Simulation summary

## FePd6Zn5 in C2/m, neutral Pd-on-Zn antisite (next to 2 Fe, 8 Pd and 2 Zn), 24-atom cell, from the pure elements
PET-OMat-S (machine-learned potential) results
defect formation energy: 0.50 eV

## PuPt in Cmcm, neutral Pu vacancy, 24-atom cell, Pt-rich
LDA results
remark: doubtful: it includes the strain energy of another functional's geometry
defect formation energy: 1.43 eV